Calculated properties

ordered Ba3Si0.5Ge0.5O5 (space group I-42m), biaxial ε∥ = +0.5%, (110) plane; rigid-ion Morse (force field); total energy per atom referenced to zero strain 0.328 meV per atom; average in-plane stress (σxx + σyy)/2 (tensile > 0) 0.605 GPa